Computed values

With r²SCAN, we obtain for the (012) surface plane of MgSiAsP (#24) a surface energy of 0.82 J/m2.

Calculations on the (011) surface of LiClO4 (Cmcm) with r²SCAN+rVV10 yield a surface energy of 0.30 J/m2.